Simulation summary

- AgAl₇ (Fm3̄m): HSE06 (remark: doubtful: it includes the strain energy of another functional's geometry) enthalpy of formation 0.0 eV per atom
- MgZnSc4Se8 (F-43m), +0.5% biaxial strain in the (001) plane: r2SCAN ρ 4.367 g/cm^3, mean nearest-neighbor separation 2.569 Å, shortest Se–neighbor distance in the first coordination shell 2.494 Å, maximum first-shell Se–neighbour separation r_max 2.731 Å, out-of-plane strain normal to (001) -0.608 %